WC gives Pd on the Li site (PdLi) in ferroelectric LiNbO3 (1 in 14) a total magnetic moment per cell of 1 μ_B and a largest single-site spin moment (m_max) of 0.716 μ_B.